Simulation summary

We ran transition-state theory on HSE06-D3(BJ)//r2SCAN+rVV10 with a ωB97M-V cluster correction on the reaction Si-H* + GaMe3 → Si-Me* + GaHMe2 (ligand's swap with surface hydrogen) on Si(100)-(2×1), with one H on each dimer atom (1.18 nm² cell) (remark: not checked against measurements) and found that its log10(r/s⁻¹) per free site from the gas at 1 Torr and 100 °C is -11.1, its log10(r/s⁻¹) per free site from the gas at 1 Torr and 200 °C is -8.8, its log10(r/s⁻¹) per free site from the gas at 1 Torr and 300 °C is -7.2, its log10(r/s⁻¹) per free site from the gas at 1 Torr and 400 °C is -6.1, its decadic logarithm of the unimolecular rate constant (s⁻¹) for reaction of the adsorbed complex at 100 °C is -5.6 and its decadic logarithm of the unimolecular rate constant (s⁻¹) for reaction of the adsorbed complex at 200 °C is -2.0. When the reaction O-V(NMe2)3* + H2O → O-V(NMe2)2(OH)* + HNMe2 (co-reactant's ligand exchange; following O-H* + V(NMe2)4 → O-V(NMe2)3* + HNMe2; the grafted V is bonded to one O of the surface) on alpha-cristobalite SiO2 (101) surface, single silanol coverage 4.9 /nm² (surface supercell of 1.63 nm²) is calculated with transition-state theory on r2SCAN+rVV10 (remark: this method missed its lab check on barriers; the products lie above the transition state; the reference surface isn't in its lowest form; the reference surface relaxed to a lower form), the log10(rate/s⁻¹) per free site from the gas at 1 Torr, 200 °C is 4.3, the log10(rate/s⁻¹) per free site from the gas at 1 Torr, 300 °C is 3.7, the log10(rate/s⁻¹) per free site from the gas at 1 Torr, 400 °C is 3.3, the log k (base 10, s⁻¹) referenced to the adsorbed state, T = 100 °C is 8.9, the log k (base 10, s⁻¹) referenced to the adsorbed state, T = 200 °C is 9.6 and the log k (base 10, s⁻¹) referenced to the adsorbed state, T = 300 °C is 10.0.